First-principles data

IrCo₅Al₂ (Amm2), Pd_Ir center, 1-in-4 replacement / DFT (PBEsol) / substitution energy 0.0 eV
Ti₂Co₆B (Fm3̄m), Pt_Co center, 1-in-24 replacement / DFT (PBEsol) / substitution energy -0.5 eV
CaHfGeO₅ (C2/c), F_O center (site 1 of 3), 1-in-20 replacement / HSE06 hybrid DFT / substitution energy 1.4 eV
stannite Cu₂ZnSiTe₄ (I4̄2m), Ru_Zn center, 1-in-5 replacement / HSE06 hybrid DFT (remark: doubtful: it includes the strain energy of another functional's geometry) / substitution energy 2.1 eV
SrAuP (P6₃/mmc), Pb_Au center, 1-in-8 replacement / r2SCAN meta-GGA / substitution energy 2.3 eV
Zn₄SSeTe₂ (R3m), Cl_Se center (site 2 of 2), 1-in-6 replacement / r²SCAN+D3(BJ)+SOC (remark: doubtful: it includes the strain energy of another functional's geometry) / substitution energy 1.4 eV
Ge₃Si₂C (P3m1), Ga_Si center (site 1 of 2), 1-in-18 replacement / DFT (PBEsol) (remark: doubtful: two programs disagree under PBEsol) / substitution energy 0.1 eV
zinc-blende InP (F-43m), Ru substituting for In, 1 in 16 / DFT (PBEsol) / substitution energy 1.6 eV